When CaLaPdAg [Amm2] is calculated with HSEsol, the calculated electronic band gap is 0.0 eV.
When Ba₂CuAg [R3m] is calculated with rev-vdW-DF2, the calculated electronic band gap is 0.0 eV.